Q: What does GGA-PBE give for Pb4SeTe3 (P4/mmm)?
A: The cell volume per atom is 34 Å³/atom.

Task: estimate the PBE+D3(BJ) result for aluminum thiophosphate (AlPS₄) (P4̄2c) (+0.8% isotropic strain within the (001) plane).
Answer: calculated minimum direct energy gap 2.798 eV